crystal & symmetry & functional & result \\
\hline
cubic YPt2Sn & Fm-3m & r2SCAN meta-GGA & theoretical density 12.75 g/cc; formation energy ΔEcp relative to the most competing phases 160 meV per atom; E_coh per atom 5.61 eV/atom; total density of states (TDOS) at EF 0.45 per eV per atom \\
cubic K2TiF6 & Fm-3m & r2SCAN meta-GGA & formation energy per atom -3.50 eV/atom \\
CsLi2Br3 & Immm & r2SCAN meta-GGA & electronic contribution to the dielectric constant from r2SCAN 2.89 \\
triclinic La3CI6 & P-1 & r2SCAN+rVV10 & theoretical density 5.01 g/cc; formation energy ΔEcp relative to the most competing phases 46 meV per atom; E_coh per atom 4.45 eV/atom \\